Ta2Pd4Ag3 [C2/m] was studied in DFT (PBEsol), where its average distance from Ag to its 12 nearest neighbors equals 2.809 angstrom. Within r2SCAN meta-GGA, Ag3PtAlGa [Pm, monoclinic] is found to have an average distance from Ag to its 12 nearest neighbors of 2.898 angstrom and an average distance from Pt to its 12 nearest neighbors of 2.814 angstrom. Pd4Ag3AuZn2 [Amm2, orthorhombic] was studied in r2SCAN meta-GGA, where its average distance from Ag to its 12 nearest neighbors equals 2.885 angstrom. Within r2SCAN meta-GGA, NiCuAg5Zn [Pmmm, orthorhombic] is found to have an average distance from Ag to its 12 nearest neighbors of 2.791 angstrom. Within r2SCAN meta-GGA, Ag3RhPt5 [Fmm2, orthorhombic] is found to have an average distance from Ag to its 12 nearest neighbors of 2.821 angstrom. Within DFT (PBEsol), Fe5AgPt3Ni [Pmm2, orthorhombic] is found to have an average distance from Ag to its 12 nearest neighbors of 2.710 angstrom. FeAgPd5Cu2 [Fmm2] was studied in DFT (PBEsol), where its average distance from Ag to its 12 nearest neighbors equals 2.729 angstrom. Ag4Au4Sn [Imm2, orthorhombic] was studied in r2SCAN meta-GGA, where its average distance from Ag to its 12 nearest neighbors equals 2.942 angstrom. Within r2SCAN meta-GGA, CoAg2Ni6Cu6 [Fmm2] is found to have an average distance from Ag to its 12 nearest neighbors of 2.648 angstrom. PtZnAg7 [Imm2, orthorhombic] was studied in r2SCAN meta-GGA, where its average distance from Ag to its 12 nearest neighbors equals 2.869 angstrom. Li10ZnAgCu2 [C2, monoclinic] was studied in r2SCAN meta-GGA, where its average distance from Ag to its 12 nearest neighbors equals 2.792 angstrom and its average distance from Zn to its 12 nearest neighbors equals 2.792 angstrom. Pd2Cu4Ag [Cm, monoclinic] was studied in r2SCAN meta-GGA, where its average distance from Ag to its 12 nearest neighbors equals 2.693 angstrom and its average distance from Cu to its 12 nearest neighbors equals 2.661 angstrom.